Simulation summary

initially bare Rh(100), after adsorbing 10.5 O per nm², 1.15 nm² cell by r2SCAN+rVV10 (remark: a rebuilt layer, which a real surface needn't reach; from a provisional projection; its electronic state is in doubt) => mean ICOHP for O-Rh pairs where the added O binds to 3 Rh -3.26 eV, avg. O-Rh bond order from ICOBI, added O on 3 Rh 0.45